When ordered BeSe0.5S0.5 (P-4m2, no. 115) is calculated with r²SCAN, the Vzz at the S nucleus is -1.26 ×10²¹ V/m², the η of the EFG at S is 0.00, the abs(CQ) for S is 2.12 MHz and the highest zero-field quadrupole resonance frequency of the S nuclei is 1.06 MHz.

When InNi2Nd2 (P4/mbm, no. 127) is calculated with r²SCAN, the Vzz at the Ni nucleus is 5.92 ×10²¹ V/m², the η of the EFG at Ni is 0.07, the abs(CQ) for Ni is 23.2 MHz, the highest zero-field quadrupole resonance frequency of the Ni nuclei is 11.6 MHz, the Vzz at the In nucleus is 6.77 ×10²¹ V/m² and the η of the EFG at In is 0.07.